Calculated properties

Calculations on johachidolite AlB₃CaO₇ with DD-r²SCANH yield a calculated electronic band gap of 9.1 eV. With r²SCAN+rVV10, we obtain for Li2PbO3 in C2/c a density of 7.07 g/cm^3, an energy above the lowest-energy combination of other phases of -44 meV/atom and an atomization energy per atom of 4.11 eV per atom.